At the DFT-LDA level, VIr3 (Pm-3m) shows a N(E) within ~0.2 eV of EF of 0.559 states/eV per atom and a mean Fermi speed of 4.766 10⁵ m/s.
At the HSE06 hybrid DFT level, substitutional germanium on the silicon site in hexagonal tungsten silicide (1 in 18) (remark: doubtful: it includes the strain energy of another functional's geometry) shows an energy of substitution of 0.8 eV.
According to DFT (PBEsol), a (100)-oriented VCaAs₂O₈ surface (C2/m, no. 12) (12.0 Å film) has an E_surf of 0.6 J/m2.
According to DFT (PBEsol), a (001)-oriented AuKS₃ surface (C2/c, no. 15) (10.3 Å film) has an E_surf of 0.1 J/m2.
At the DFT (PBEsol) level, a neutral tantalum-site vacancy in a sheet of Ta₂NiS₆ (27-atom cell) (remark: doubtful) shows a work function φ of 5.1 eV.
According to HSE06 hybrid DFT, substitutional sodium on the calcium site in TaCaBa₂O₆ (C2/m, no. 12) (1 in 4) (remark: doubtful: the cells may differ in a second way, such as a distortion that only some of them made, so their differences needn't come from the stated change) has a N(E) within ~0.4 eV of EF of 0.520 states/eV per atom.
At the OFR2 level, a neutral selenium-site vacancy (site 1 of 6) in Zr₂Hf₃Se₆Te₄ (P3m1, no. 156) (45-atom cell, from the pure elements) (remark: doubtful: it includes the strain energy of another functional's geometry) shows a formation enthalpy of 3.7 eV.
At the HSE06 hybrid DFT level, a (101)-oriented InCu₂Sc₂ surface (P4/mbm, no. 127) (12.3 Å film) shows a work function φ of 3.3 eV.
According to DFT (PBEsol), substitutional tantalum on the zirconium site in AlPdZrLi (F4̄3m, no. 216) (1 in 8) has an energy of substitution of 1.7 eV.
At the r2SCAN meta-GGA level, substitutional silicon on the phosphorus site in Au₂Ba₄AsP (P2/m, no. 10) (1 in 4) shows an energy of substitution of 2.8 eV.
At the r²SCAN+D3(BJ) level, Sn₄S₇Te (Pm, no. 6) shows a formation enthalpy of -0.5 eV per atom.
According to sX-LDA, a sheet of Mo₄TeSe₂S₅ has a theoretical bandgap of 1.8 eV.
According to mBEEF, substitutional lead on the bismuth site in BiMoF₆ (R3̄, no. 148) (1 in 4) (remark: doubtful: it includes the strain energy of another functional's geometry) has an energy of substitution of -0.5 eV.
At the DFT (PBEsol) level, the (10-10) surface of Y3FeAl3Sn2 (P-62m) (18.6 Å film) shows a N(E) within ~0.2 eV of EF of 0.587 states/eV per atom.
According to r2SCAN meta-GGA, a neutral sulfur-site vacancy (next to 1 Hg and 3 Zn) in ZnHgMg₂S₄ (P3m1, no. 156) (32-atom cell, from the pure elements) has a formation enthalpy of 2.3 eV.
According to r²SCAN+SOC, neutral interstitial nitrogen in RuTa₃ (Pm3̄n, no. 223) (32-atom cell, Ta-rich) (remark: doubtful: it includes the strain energy of another functional's geometry) has a formation enthalpy of 0.0 eV.